Computed values

We ran PET-MAD-S 1.6 (machine-learned potential) on Ga3NPAs [P3m1, trigonal] and found that its bulk modulus is 92 GPa.